DFT (r2SCAN) predicts that potassium scandium zirconium oxide (KScZr₂O₆) (P4/mmm) has a volume of 13.5 Å^3/atom.

optB88-vdW gives SnGeN2 (I-42d) (at 9 GPa) a calculated minimum direct band gap of 0.784 eV.

DFT (PBEsol) predicts that B20 CoSi has a ΔE_f of -0.74 eV/atom. As measured, CoSi (P213) has a formation enthalpy of -24 kcal/mol (FeSi type).

HSE03 gives ScAlO3 (Cm) a calculated E_g of 4.61 eV.